DFT results

* orthorhombic AlHfIn3V2 (Fmm2, No. 42): HSE06 E_f -0.02 eV atom⁻¹
* R-niobium pentoxide, uniaxial strain ∥ [010]: -2%: LDA elastic strain energy 4.093 meV/atom, uniaxial stress σ (positive in tension) -4.523 GPa
* trigonal NiTeW (P3m1, No. 156): BEEF-vdW DOS near EF (about ±0.2 eV) 0.797 states/eV per atom, average Fermi velocity 2.560 10⁵ m/s, G_VRH 35.35 GPa, isotropic Young's modulus in the Voigt–Reuss–Hill (VRH) scheme 94.30 GPa, elastic stiffness c11 160.8 GPa, elastic stiffness c12 53.26 GPa
* Ca3BeN2O (P4/mmm): PBEsol CBM effective mass 0.34 m₀
* Ta2NbWRu2 (Cmmm), -3% uniaxial strain along [001]: PET-OMAD-S (machine-learned potential) volume per atom 15.7 Å³/atom
* rhombohedral SSbYZn (R-3m, No. 166): DD-RSH-CAM calculated band-gap energy 0.85 eV
* TiRu5Si4 (P4/mmm): PBEsol DOS near EF (about ±0.2 eV) 0.273 states/eV per atom, G_VRH 108.5 GPa, isotropic Young's modulus in the Voigt–Reuss–Hill (VRH) scheme 286.6 GPa, elastic stiffness c11 488.3 GPa, elastic stiffness c12 130.3 GPa, elastic stiffness c13 170.5 GPa
* tetragonal cadmium diarsenide (I4122, No. 98), ε_biax = -4.5% in the (110) plane: optPBE-vdW elastic strain energy 33.91 meV/atom, ⟨σ∥⟩ (tension positive) -4.773 GPa